Simulation summary

| formula | space group | system | theory | remark | result |
|---|---|---|---|---|---|
| ordered CdSn0.5Si0.5AsSb | P1 | - | GGA-PBEsol | - | volume 28.6 Å³ per atom |
| Ba2CuCd4Al3 | P-4m2 | - | GGA-PBEsol | without LO-TO splitting | highest zone-center phonon frequency 248 cm⁻¹ |
| Sc2PdSb3 | P-4m2 | - | r²SCAN | - | lattice constant a 3.924 Å; lattice constant c 8.879 Å; density 6.821 g/cm³; mean distance to the nearest neighbour 2.920 Å; shortest distance from Sb to its first shell of neighbours 2.775 Å; longest distance from Sb to its first shell of neighbours 3.439 Å |
| wurtz-stannite Cu2HgSiS4 | - | - | GGA-PBEsol | - | formation energy -0.44 eV per atom |
| NpCuNO | P4/nmm | - | MACE-MPA-0 (machine-learned potential) | - | elastic constant C11 267.3 GPa; elastic constant C12 81.32 GPa; elastic constant C13 119.5 GPa; elastic constant C33 299.0 GPa; elastic constant C44 -175.1 GPa |
| Mg2NiAg | Fm-3m | - | MACE-MPA-0 (machine-learned potential) | - | shear modulus (Hill average) 21.61 GPa; Young's modulus (Hill average) 58.70 GPa; elastic constant C11 78.43 GPa; elastic constant C12 63.99 GPa; elastic constant C44 43.18 GPa; Poisson's ratio (Hill average) 0.358 |
| CuPd3Au2Sn8 | Pm | - | GGA-PBEsol | - | density of states within about 0.4 eV of the Fermi level 0.356 states/eV per atom |
| NaAlSiO4 | C2 | - | GGA-PBEsol | - | mean electron effective mass 0.48 electron masses |
| 2H-BaNiO3 | - | (11-20)-plane biaxial strain: +2%, cell clamped out of plane | PET-OMAD-S+D3(BJ) (machine-learned potential) | - | energy relative to the unstrained cell 7.224 meV/atom; mean in-plane stress, positive in tension 4.433 GPa |
| In4Al2NAs5 | P3m1 | -3% isotropic strain within the (0001) plane | N12 | - | volume 22.7 Å³ per atom |
| Re3MoS4Te4 | R3m | - | HSE | - | density of states within about 0.4 eV of the Fermi level 0.263 states/eV per atom |
| GdHgGa | P63/mmc | - | GGA-PBEsol | - | net magnetic moment 2.46 μB per atom |
| Ca3Fe2O5Br2 | I4/mmm | -1.5% isotropic strain within the (001) plane | HSE06+D3(BJ) | - | largest spin moment on one atom 4.220 μB |
| AuInSSe | P4mm | - | GGA-PBEsol | - | lattice constant a 3.779 Å; lattice constant c 11.56 Å; density 8.507 g/cm³; mean distance to the nearest neighbour 2.667 Å |
| HgAl4As4Se | R3m | - | mBEEF | doubtful: it includes the strain energy of another functional's geometry | formation energy -0.58 eV per atom |
| CaYCu4 | F-43m | - | PET-MAD-S 1.6 (machine-learned potential) | - | longitudinal speed of sound in a polycrystal 4.048 km/s; transverse speed of sound in a polycrystal 1.741 km/s; elastic Debye temperature 228.4 K |